bare (0001) face of ruthenium, reaction RuO4 → RuO3* + O* at a full inhibitor layer of acetylacetone (enol) (bound by Hacac → C5H7O2* + ½ H2; 2.5 per nm²), 1.57 nm² cell, gas at 10 Pa by transition-state theory on optB88-vdW//r2SCAN+rVV10 (remark: not checked against measurements; the inhibitors move aside, over an unknown barrier; with estimated vibrations) -> log10(k_−1/s⁻¹) for the reverse step at 250 °C 2.9, log10 of the reactive uptake coefficient at 250 °C 0.0